First-principles data

FeSn2Ge in No. 164; DFT (r2SCAN); crystallographic density Dx 5.92 g/cm³; signed distance to the hull of all other phases (positive above) 74 meV/atom; cohesive energy per atom 3.72 eV per atom; density of states at the Fermi level 0.34 per eV per atom
ZnTi6N4 in Cmcm; r2SCAN+DMFT at 600 K; relative DMFT spectral weight of the magnetic ions at the poorer gap edge (taken as 0 for no gap or a gap set by a wide band) 0.00 %
YIG (Y3Fe5O12) in No. 230; r2SCAN+U; crystallographic density Dx 5.15 g/cm³; signed distance to the hull of all other phases (positive above) -4 meV/atom [observed: density 5.17 g/cm³ (ceramic, X-ray density, X-ray diffraction)]
Cs4ON10(110) in No. 5; r2SCAN+rVV10 (remark: perhaps lowered by a distortion); surface energy per unit area 0.3 J/m2
Rb2Sr2Au3Bi in R-3m, (01-18) surface; r2SCAN+rVV10; surface energy per unit area 0.5 J/m2
MgCrSi in No. 129, double counting: fixed, bands: r2scan, kelvin: 600; r2SCAN+DMFT at 600 K with a fixed double counting, paramagnetic; paramagnetic DMFT band gap 0.0 eV; largest long-lived local moment along one axis in paramagnetic DMFT 1.17 μB; largest instantaneous local magnetic moment along one axis from DMFT 2.28 μB
BiMnRhSe4 in P21/c; r2SCAN+rVV10; E_f -0.5 eV per atom
YBiCo2Se5 in No. 1; r2SCAN+rVV10; largest local moment 2.27 μB; magnetization 0.00 T; energy of the lowest non-ferromagnetic order relative to the ferromagnetic state -146 meV per magnetic atom